First-principles data

Calculations on NiTaSi amorphous alloy (atomic ratio Ni:Ta:Si = 56:33:11) with r2SCAN (remark: a learned potential made the glass) yield a density ρ of 12.07 g/cc, a mean coordination of 12.2, a mean bond length ⟨d⟩ of 2.649 angstrom and a formation energy of -0.250 eV atom⁻¹.
With r²SCAN+rVV10, we obtain for a-La–Si–Mg–O–N (27.9 at.% La, 9.2 at.% Si, 4.6 at.% Mg, 45.5 at.% O and 12.8 at.% N) (remark: a learned potential made the glass) a density ρ of 5.450 g/cc, a Young's modulus of 85.8 GPa, an average cation coordination of 5.76, a mean bond length ⟨d⟩ of 2.343 angstrom and a formation energy of -3.01 eV atom⁻¹.
With r²SCAN+rVV10, we obtain for a-Al–Si–Ba–O–N (26.1 at.% Al, 12.6 at.% Si, 3.4 at.% Ba, 38.2 at.% O and 19.7 at.% N) (remark: a learned potential made the glass) a density ρ of 3.283 g/cc, a Young's modulus of 140 GPa, an average cation coordination of 4.54, a mean bond length ⟨d⟩ of 1.957 angstrom and a formation energy of -2.47 eV atom⁻¹.
Calculations on amorphous Sr55Si23Al22 oxide with a learned potential yield a density ρ of 3.750 g/cc, an atomic density of 64.42 atoms/nm³ and a mean coordination of the cations of 5.465.
Calculations on a-Si–Zr–Al–Sr–O (23.3 at.% Si, 6.9 at.% Zr, 2.4 at.% Al, 1.7 at.% Sr and 65.7 at.% O) with r²SCAN+rVV10 (remark: a learned potential made the glass) yield a density ρ of 3.004 g/cc, a Young's modulus of 75.8 GPa, an average cation coordination of 4.54, a mean bond length ⟨d⟩ of 1.830 angstrom and a formation energy of -3.12 eV atom⁻¹.
Calculations on a-La–Al–Zr–O (21.9 at.% La, 12.9 at.% Al, 4.3 at.% Zr and 60.9 at.% O) with r²SCAN+rVV10 (remark: a learned potential made the glass) yield a density ρ of 5.319 g/cc, a Young's modulus of 91.0 GPa, an average cation coordination of 5.85, a mean bond length ⟨d⟩ of 2.282 angstrom and a formation energy of -3.58 eV atom⁻¹.
With r²SCAN+rVV10, we obtain for a-GeTeSe (atomic ratio Ge:Te:Se = 45:39:16) (remark: a learned potential made the glass) a density ρ of 5.275 g/cc, a Young's modulus of 27.3 GPa, a mean coordination of 2.90, a mean bond length ⟨d⟩ of 2.630 angstrom and a formation energy of -0.00343 eV atom⁻¹.
Calculations on a-SiSeS (atomic ratio Si:Se:S = 12:46:42) with r²SCAN+rVV10 (remark: a learned potential made the glass) yield a density ρ of 3.007 g/cc, a Young's modulus of 10.1 GPa, a mean coordination of 2.24, a mean bond length ⟨d⟩ of 2.218 angstrom and a formation energy of -0.130 eV atom⁻¹.
Calculations on a-Sn–In–Al–Ga–O (11 at.% Sn, 10.6 at.% In, 9.5 at.% Al, 6.8 at.% Ga and 62.2 at.% O) with r²SCAN+rVV10 (remark: a learned potential made the glass) yield a density ρ of 5.680 g/cc, a Young's modulus of 111 GPa, an average cation coordination of 5.20, a mean bond length ⟨d⟩ of 2.003 angstrom and a formation energy of -2.14 eV atom⁻¹.
With a learned potential, we obtain for amorphous Si90Ti10 oxide a density ρ of 2.229 g/cc, an atomic density of 64.88 atoms/nm³ and a mean coordination of the cations of 4.015.
Calculations on MoB amorphous alloy (atomic ratio Mo:B = 73:27) with r2SCAN (remark: a learned potential made the glass) yield a density ρ of 9.089 g/cc, a mean coordination of 12.0, a mean bond length ⟨d⟩ of 2.687 angstrom and a formation energy of 0.0296 eV atom⁻¹.
With a learned potential, we obtain for a-Mg–Si–La–O (18.5 at.% Mg, 16.9 at.% Si, 4.8 at.% La and 59.7 at.% O) a density ρ of 3.286 g/cc, an atomic density of 77.47 atoms/nm³ and a mean coordination of the cations of 4.767.
Calculations on a-Hf$_{25.3}$Ti$_8$O$_{66.7}$ with r²SCAN+rVV10 (remark: a learned potential made the glass) yield a density ρ of 8.225 g/cc, a Young's modulus of 144 GPa, an average cation coordination of 6.30, a mean bond length ⟨d⟩ of 2.075 angstrom and a formation energy of -3.63 eV atom⁻¹.
With r²SCAN+rVV10, we obtain for a-Zn$_{36.4}$Sn$_{5.5}$Hf$_{3.6}$O$_{54.5}$ (remark: a learned potential made the glass) a density ρ of 6.228 g/cc, a Young's modulus of 102 GPa, an average cation coordination of 4.50, a mean bond length ⟨d⟩ of 2.008 angstrom and a formation energy of -1.83 eV atom⁻¹.
With r2SCAN, we obtain for NiIrP amorphous alloy (atomic ratio Ni:Ir:P = 63:28:9) (remark: a learned potential made the glass) a density ρ of 13.05 g/cc, a mean coordination of 11.9, a mean bond length ⟨d⟩ of 2.534 angstrom and a formation energy of 0.0166 eV atom⁻¹.
With r²SCAN+rVV10, we obtain for a-Si–B–Al–O–N (24.1 at.% Si, 8.8 at.% B, 7.2 at.% Al, 35.3 at.% O and 24.6 at.% N) (remark: a learned potential made the glass) a density ρ of 2.562 g/cc, a Young's modulus of 130 GPa, an average cation coordination of 3.79, a mean bond length ⟨d⟩ of 1.660 angstrom and a formation energy of -2.06 eV atom⁻¹.
With r²SCAN+rVV10, we obtain for a-Sn$_{24.6}$Ga$_{5.3}$In$_{5.3}$O$_{64.9}$ (remark: a learned potential made the glass) a density ρ of 6.448 g/cc, a Young's modulus of 123 GPa, an average cation coordination of 5.65, a mean bond length ⟨d⟩ of 2.058 angstrom and a formation energy of -1.78 eV atom⁻¹.
With a learned potential, we obtain for a-Al–Si–Sr–O–N (20.2 at.% Al, 15.5 at.% Si, 3.1 at.% Sr, 54.4 at.% O and 6.7 at.% N) a density ρ of 2.832 g/cc, an atomic density of 76.87 atoms/nm³ and a mean coordination of the cations of 4.40.
With r²SCAN+rVV10, we obtain for a-Hf–Zr–Si–O–N (20 at.% Hf, 9.1 at.% Zr, 7.3 at.% Si, 45.9 at.% O and 17.8 at.% N) (remark: a learned potential made the glass) a density ρ of 7.392 g/cc, a Young's modulus of 136 GPa, an average cation coordination of 5.69, a mean bond length ⟨d⟩ of 2.071 angstrom and a formation energy of -2.95 eV atom⁻¹.
Calculations on amorphous Hf64Si10Zr9Te17 oxide with r²SCAN+rVV10 (remark: a learned potential made the glass) yield a density ρ of 7.566 g/cc, a Young's modulus of 109 GPa, an average cation coordination of 5.76, a mean bond length ⟨d⟩ of 2.060 angstrom and a formation energy of -3.18 eV atom⁻¹.
With r²SCAN+rVV10, we obtain for a-In–Ga–Zn–Sn–O (21.5 at.% In, 8.5 at.% Ga, 6.5 at.% Zn, 4 at.% Sn and 59.5 at.% O) (remark: a learned potential made the glass) a density ρ of 6.415 g/cc, a Young's modulus of 115 GPa, an average cation coordination of 5.28, a mean bond length ⟨d⟩ of 2.083 angstrom and a formation energy of -1.80 eV atom⁻¹.
Calculations on amorphous Ta55Nb45 oxide with r²SCAN+rVV10 (remark: a learned potential made the glass) yield a density ρ of 5.713 g/cc, a Young's modulus of 71.9 GPa, an average cation coordination of 5.55, a mean bond length ⟨d⟩ of 1.954 angstrom and a formation energy of -2.93 eV atom⁻¹.
Calculations on amorphous Cu50Mo50 with r2SCAN (remark: a learned potential made the glass) yield a density ρ of 9.500 g/cc, a mean coordination of 12.5, a mean bond length ⟨d⟩ of 2.717 angstrom and a formation energy of 0.296 eV atom⁻¹.
Calculations on a-Sn–Zn–In–Hf–O (17 at.% Sn, 9.8 at.% Zn, 6.8 at.% In, 4.2 at.% Hf and 62.3 at.% O) with r²SCAN+rVV10 (remark: a learned potential made the glass) yield a density ρ of 6.892 g/cc, a Young's modulus of 121 GPa, an average cation coordination of 5.55, a mean bond length ⟨d⟩ of 2.079 angstrom and a formation energy of -1.97 eV atom⁻¹.